DFT results

Task: estimate the PBE result for CsRbSn4Cl5Br5 (space group P1, #1).
Answer: mean distance from Rb to its 10 nearest neighbours 3.719 Å